DFT results

monoclinic zirconia [P2₁/c, No. 14], (N_O–Fᵢ) defect complex, charge -1, spin 1/2, on the O site with 3 Zr at a mean 2.09 Å, about C1 symmetry, nucleus: Zr with 6 O at 2.08 to 2.32 Å, 1 N at 2.12 Å and 1 F at 2.28 Å, 2.12 Å from the atom with the most spin by HSE06 (remark: this charge is never the stable one; the isotropic part is numerically unsure by about 3 MHz; the isotropic part lacks core polarization) -> ⁹¹Zr hyperfine interaction tensor eigenvalue closest to zero -2.91 MHz, ⁹¹Zr principal hyperfine coupling constant of intermediate magnitude -3.54 MHz, ⁹¹Zr principal hyperfine coupling constant of largest magnitude -11.8 MHz
HfZrO4 [Pc], F on O's site next to Ti on Hf's site, polar orthorhombic phase, Hf and Zr in alternate (001) planes, charge +2, spin 1/2, on the O site with 1 Hf and 2 Zr at a mean 2.11 Å, about C1 symmetry, nucleus: Zr with 7 O at 2.02 to 2.36 Å, 2.36 Å from the atom with the most spin by HSE06 (remark: hardly checked against measurements for such a metal; the isotropic part is numerically unsure by about 3 MHz; the isotropic part lacks core polarization) -> ⁹¹Zr hyperfine interaction tensor eigenvalue closest to zero 2.00 MHz, ⁹¹Zr principal hyperfine coupling constant of intermediate magnitude 3.79 MHz, ⁹¹Zr principal hyperfine coupling constant of largest magnitude 3.94 MHz
baddeleyite-type hafnium oxide, (Sc_Hf–Zr_Hf) defect complex, charge 0, spin 1/2, about C1 symmetry, nucleus: Zr with 7 O at 2.02 to 2.28 Å, part of the defect, 3.77 Å from the atom with the most spin by HSE06 (remark: the isotropic part is numerically unsure by about 3 MHz; the isotropic part lacks core polarization) -> ⁹¹Zr hyperfine interaction tensor eigenvalue closest to zero 0.24 MHz, ⁹¹Zr principal hyperfine coupling constant of intermediate magnitude 0.47 MHz, ⁹¹Zr principal hyperfine coupling constant of largest magnitude 0.55 MHz